DFT results

formula, space group, system, functional, lowest ω_opt(Γ) (< 0 if imaginary) [1/cm]
rhombohedral ordered GaTe0.5Se0.5, R3m, -2.25% isotropic strain within the (0001) plane, PBEsol+D3, 49.93